Crystal & Symmetry & Theory & Remark & Density of states within about 0.2 eV of the Fermi level [states/eV per atom] \\
\hline
W$_{6}$PtGa & Pm$\bar{3}$ & GGA-PBEsol & doubtful & 0.459 \\